Calculated properties

As vacancy near the interface of pseudomorphic In0.5Ga0.5P on GaAs(001), in GaAs, 2.1 Å from interface 1, bonded to 4 Ga atoms / HSE06 hybrid DFT (remark: one site in one model; the defect moves or rebonds away from this site; not converged with the cell's size; this method missed its lab check; includes rebonding) / ΔQ (-1/-3): 21.1 amu^½ Å
S-doped GaAlAs2 (P-4m2, 1.56% of As sites substituted, 3.4×10²⁰ cm⁻³), ordered alloy, periodically repeated neutral dopants, lattice constants fixed at the undoped r2SCAN values, no SOC / TASK on r2SCAN geometries (remark: not checked against measurements) / valence-band shift ΔEv relative to the undoped crystal, aligned at the host cores: -0.027 eV / valence-band-edge spectral weight after doping: 98 % / fraction of the valence band edge state on sulfur: 0.4 % / conduction-band shift ΔEc relative to the undoped crystal, aligned at the host cores: -0.054 eV / unfolded weight at the conduction band edge Ec: 96 % / fraction of the conduction band edge state on sulfur: 2.0 %
CH3CHCHC(ads) → CH3CCHC(ads) + H(ads) on CoSi2(110) with mixed Co/Si termination / rev-vdW-DF2 / dTS(C-H), breaking bond: 1.80 Å / magnitude of the imaginary vibrational wavenumber at the saddle point, slab kept rigid: 623 cm-1 / net charge on the adsorbate at the saddle point (Bader partitioning): -2.07 e / ZPE(TS) − ZPE(reactant state): -0.15 eV
an intermediate of the gas-phase ligand exchange CuI + BCl3 → CuCl + BCl2I, singlet, with both the old and the new bonds / r2SCAN-D4//ωB97X-D3(BJ) (remark: not checked against measurements) / H − H(separated reactants) at 298 K: -29.7 kJ/mol